DFT results

Within r²SCAN, Cd3In2GeO8 (Cm) (remark: doubtful: it includes the strain energy of another functional's geometry) is found to have a ΔHf of -1.54 eV per atom.